formula & symmetry & system & functional & result \\
\hline
zinc-blende CdTe & F-43m & Hg on Cd's site, charge 0, atom: Cd with 4 Te at 2.84 Å, 4.6 Å from the defect & r²SCAN & Cd Bader charge q (ground state) 0.59 e; shift in the QTAIM atomic charge of Cd from its value in the defect-free crystal -0.01 e \\
TaC & Fm-3m, No. 225 & additional atom of cadmium, having taken the site of one C, which it pushed off & r²SCAN & q_Bader(Cd) -0.39 e; atomic magnetic moment of cadmium 0 μB; relaxation volume ΔV_rel 26.3 Å3; nearest Cd–C separation 2.09 Å; nearest Cd–Ta separation 2.52 Å \\
RuSi & Pm-3m, No. 221 & vacancy-mediated migration of Cd, on Si's site, paired with a vacancy of Si & r²SCAN & q_Bader(Cd) at the transition state 0.41 e; m_Cd at the TS 0 μB; V_rel (saddle point) 7.6 Å3; minimum Cd-Ru distance at the transition state 2.41 Å \\